First-principles data

compound	space group	case	method	remark	result	expt.
palladium	Fm-3m	(1 1 1) slab, 4.5 Å thick film	PBEsol	-	work function Φ 5.37 eV	work function = 5.16 eV (single crystal, (111) face)
Si2CGe	P3m1	(11-20) surface, 3.4 Å film	PBEsol	-	density of electronic states g(E) within roughly 0.2 eV on either side of the Fermi level 0.113 states/eV per atom	-
InGaPAs	P3m1	(11-20) slab, 4.1 Å thick film	PBE+D3	-	EA 3.65 eV	-
FePdSi2	P21	(100) surface, 13.9 Å film	PBE	doubtful	work function Φ 4.47 eV	-
Sc6MgCdC2	Fm-3m	-	PBEsol	doubtful	density of electronic states g(E) within roughly 0.4 eV on either side of the Fermi level 0.972 states/eV per atom	-
fluorite-type strontium chloride	-	neutral vacancy on the chlorine sublattice (VCl), strontium-rich, 24 atoms/cell	MACE-MPA-0 (machine-learned potential)	-	formation enthalpy -0.74 eV	-
Ga2AlInO6	R3	-	PBE	doubtful: it includes the strain energy of another functional's geometry	alloy formation enthalpy from the R-3 parent compounds GaAlO3 and GaInO3 28.64 meV per atom	-
PtCoO2	R-3m	(11-20) surface, 7.0 Å film	r2SCAN+rVV10	doubtful: it includes the strain energy of another functional's geometry	surface energy 2.28 J/m^2	-
arsenic selenide	C2/m	2D form, 1-layer slab	PBEsol+D3	-	calculated min. direct gap 0.894 eV	bulk As2Se3 (phase not stated): smallest direct gap = 2.0 eV (single crystal, 300 K, optical absorption)
BiSbSe3	R3m	2D form, 3-layer	HSE06	doubtful	valence band maximum below the vacuum level 5.68 eV	-
MgZn4Te5	R3m	(11-20) surface, 8.7 Å film	PBEsol	-	valence band maximum below the vacuum level 5.32 eV	-
VMo2GeSi5	Cm	-	SevenNet-0 (machine-learned potential)	-	lowest Γ-point phonon frequency excluding acoustic modes (imaginary reported as negative) 99.96 cm^-1	-
ordered Hf0.5Zr0.5N	R-3m	(10-10) slab, 4.6 Å thick film	r2SCAN	-	density of electronic states g(E) within roughly 0.2 eV on either side of the Fermi level 0.291 states/eV per atom	-
indium(III) bromide	-	2D form	PBE	-	valence band maximum below the vacuum level 7.36 eV	-
calcium acetylide-I	I4/mmm	(1 1 0) slab, 8.1 Å thick film	PBEsol+D3	doubtful: it includes the strain energy of another functional's geometry	surface energy 0.56 J/m^2	-
In2Al2P3Sb	Pm	germanium dopant on a phosphorus site (GeP) (site 2 of 3), 1 in every 12 substituted	PBEsol	-	substitution energy 1.48 eV	-
HfPt2Se5Te	Cm	-	PBEsol	-	shortest interatomic distance d_min 2.501 Å	-
NiFe	C2/m	(0 0 1) slab, 4.3 Å thick film	PBEsol	-	mean nearest-neighbor separation 2.344 Å; separation of the film's two opposite outermost atomic planes 2.818 Å; shortest interatomic distance d_min 2.344 Å	-
Hf3ZrSe5Te3	Pm	neutral vacancy on the tellurium sublattice (VTe) (site 2 of 3), vs. pure elements, 24 atoms/cell	PBE	doubtful: it includes the strain energy of another functional's geometry	formation enthalpy 2.81 eV	-
ZrSSe	R3m	-	PBE+D3(BJ)	doubtful	density of electronic states g(E) within roughly 0.2 eV on either side of the Fermi level 0.153 states/eV per atom	-
anatase-type zirconium dioxide	I4_1/amd	(0 0 1) slab, 10.7 Å thick film	optB88-vdW	-	surface energy 1.35 J/m^2	ZrO2 (monoclinic, P21/c): mean surface energy = 2.9 J/m² (surface enthalpy, hydrated surface, averaged over facets, calorimetry on nanoparticles)
β-silicon nitride	P6_3/m	(0001) slab, 7.3 Å thick film	PBE	-	EA 3.80 eV	Si3N4 (amorphous): electron affinity = 2 eV
Sn2GeSiO8	P2	neutral germanium antisite on the silicon site (GeSi), vs. pure elements, 48 atoms/cell	RPBE	doubtful: it includes the strain energy of another functional's geometry	formation enthalpy 3.54 eV	-
Pt2Al3	P-3m1	(10-10) slab, 7.3 Å thick film	PBEsol	-	surface energy 2.09 J/m^2	-